First-principles data

## rhombohedral double perovskite Ba2BiTaO6
PBE results
lattice constant a: 6.156 Å
lattice constant c: 14.86 Å

## 4H-germanium, phosphorus substitutional (P_{Ge}) (site 2 of 2), 1 in 32
r2SCAN results
lattice constant a: 4.017 Å
lattice constant c: 13.08 Å
mean distance from the doped site to its 4 nearest neighbours: 2.437 Å
change in volume per atom: 0.228 %

## hexagonal gallium mononitride
PBEsol results
lattice constant a: 3.183 Å
lattice constant c: 5.185 Å
lab value: a = 3.189, c = 5.185 Å (hexagonal)

## Ti3MoAl8 (Imm2)
PBEsol results
lattice constant a: 3.909 Å
lattice constant b: 3.916 Å
lattice constant c: 24.09 Å

## Sr2BN2Br (R-3m), substitutional sulfur on the bromine site (S_{Br}), 1 in 4
PBEsol results
lattice constant a: 4.078 Å
lattice constant c: 26.16 Å
mean distance from the doped site to its 6 nearest neighbours: 3.077 Å
change in volume per atom: -1.413 %

## InGaSe2 (P-6m2)
PBE+D3(BJ) results
lattice constant a: 3.899 Å
lattice constant c: 16.27 Å

## Si2CGe (P-4m2), substitutional aluminum on the silicon site (Al_{Si}) (next to 4 C), 12.5% Al
r2SCAN results
lattice constant a: 3.455 Å
lattice constant c: 10.16 Å
mean distance from the doped site to its 4 nearest neighbours: 2.086 Å
change in volume per atom: 0.568 %

## BaSrNiWO6 (F-43m)
PBEsol results
lattice constant a: 7.930 Å

## LuNiP (F-43m)
PBEsol results
lattice constant a: 5.792 Å
density: 9.047 g/cm³
mean distance to the nearest neighbour: 2.508 Å
shortest distance between two atoms: 2.508 Å

## Fe2CoNi (P4/mmm), substitutional zinc on the cobalt site (Zn_{Co}), 25% Zn
PBE results
lattice constant a: 2.936 Å
lattice constant c: 5.410 Å
mean distance from the doped site to its 14 nearest neighbours: 2.658 Å
change in volume per atom: 1.275 %

## Ti4S2Se3Te3 (P3m1)
r²SCAN+rVV10 results
lattice constant a: 3.536 Å
lattice constant c: 26.19 Å

## WMoO6 (P4mm)
PBE results
lattice constant a: 5.324 Å
lattice constant c: 4.078 Å

## MgCu2Sn (P63/mmc)
PBE results
lattice constant a: 4.497 Å
lattice constant c: 7.757 Å

## rock-salt PbTe (Fm-3m), Sb substituting for Te, 1 in 16
PBEsol results
lattice constant a: 6.411 Å
mean distance from the doped site to its 6 nearest neighbours: 3.135 Å
change in volume per atom: -0.989 %

## Ge7Si (Pmn21), substitutional aluminum on the silicon site (Al_{Si}), 1 in 4
r2SCAN results
lattice constant a: 3.987 Å
lattice constant b: 13.17 Å
lattice constant c: 6.875 Å
mean distance from the doped site to its 4 nearest neighbours: 2.447 Å
change in volume per atom: 0.695 %

## D019 MoCo3 (P63/mmc)
PBE results
lattice constant a: 5.103 Å
lattice constant c: 4.085 Å
lab value: a = 5.12, c = 4.11 Å (D0_19)

## In2GaSe2S (Cm)
PBE+D3(BJ) results
lattice constant a: 19.81 Å
lattice constant b: 3.886 Å
lattice constant c: 9.343 Å
density: 5.051 g/cm³
mean distance to the nearest neighbour: 2.526 Å
β of the conventional cell: 116.5 °

## PtInGa (F-43m), substitutional palladium on the platinum site (Pd_{Pt}), 1 in 8
PBEsol results
lattice constant a: 6.158 Å
mean distance from the doped site to its 8 nearest neighbours: 2.661 Å
change in volume per atom: -0.212 %

## natisite-type Li2TiGeO5, substitutional gallium on the germanium site (Ga_{Ge}), 1 in 4
PBEsol results
lattice constant a: 6.619 Å
lattice constant c: 4.454 Å
mean distance from the doped site to its 4 nearest neighbours: 1.840 Å
change in volume per atom: 1.116 %

## Ti3Pb, (0001) film, about 10 Å thick
PBEsol results
lattice constant a: 5.903 Å
mean distance to the nearest neighbour: 2.783 Å
height between the outermost atoms: 7.840 Å

## GeSb2S4 (R3m)
rev-vdW-DF2 results
lattice constant a: 3.864 Å
lattice constant c: 37.73 Å

## MgZn3O4 (P3m1), substitutional yttrium on the magnesium site (Y_{Mg}), 1 in 4
r2SCAN results
lattice constant a: 3.316 Å
lattice constant c: 10.34 Å
mean distance from the doped site to its 4 nearest neighbours: 2.126 Å
change in volume per atom: 3.755 %

## cobalt gallate (CoGa2O4) (I41/amd), substitutional aluminum on the cobalt site (Al_{Co}), 1 in 4
PBE results
lattice constant a: 5.954 Å
lattice constant c: 8.480 Å
mean distance from the doped site to its 4 nearest neighbours: 1.840 Å
change in volume per atom: -0.280 %

## CrWN2 (Pmm2), substitutional tantalum on the tungsten site (Ta_{W}), 25% Ta
PBEsol results
lattice constant a: 2.743 Å
lattice constant b: 2.781 Å
lattice constant c: 4.787 Å
mean distance from the doped site to its 6 nearest neighbours: 2.142 Å
change in volume per atom: 0.759 %

## MgCd3 (Pm-3m)
PBE results
lattice constant a: 4.456 Å
density: 6.787 g/cm³
mean distance to the nearest neighbour: 3.151 Å
shortest distance between two atoms: 3.151 Å

## In6TeSe3S2, I substituting for S in a sheet, 1 in 6
PBEsol results
lattice constant a: 7.001 Å
height between the outermost atoms: 5.639 Å
mean distance from the doped site to its 3 nearest neighbours: 2.991 Å
change in area per atom: 2.434 %

## Co2Al (P-3m1)
PBEsol results
lattice constant a: 3.963 Å
lattice constant c: 4.878 Å

## HfZrAl6 (I4mm), substitutional scandium on the hafnium site (Sc_{Hf}), 11.1% Sc
PBEsol results
lattice constant a: 3.981 Å
lattice constant c: 17.11 Å
mean distance from the doped site to its 12 nearest neighbours: 2.881 Å
change in volume per atom: 0.123 %

## KScSn2O6 (Pmm2)
PBE results
lattice constant a: 3.450 Å
lattice constant b: 7.819 Å
lattice constant c: 5.212 Å
density: 4.931 g/cm³
mean distance to the nearest neighbour: 2.097 Å
mean distance from Sn to its 5 nearest neighbours: 2.041 Å

## Al4P3Sb (R3m)
PBEsol results
lattice constant a: 3.978 Å
lattice constant c: 39.26 Å

## InGa5As6 (Pmm2), Al substituting for Ga (site 1 of 3), 1 in 10
PBEsol results
lattice constant a: 4.065 Å
lattice constant b: 12.22 Å
lattice constant c: 5.747 Å
mean distance from the doped site to its 4 nearest neighbours: 2.475 Å
change in volume per atom: -0.011 %

## B2 YRh (Pm-3m)
PBEsol results
lattice constant a: 3.382 Å
lab value: a = 3.41 Å (CsCl type, 298 K)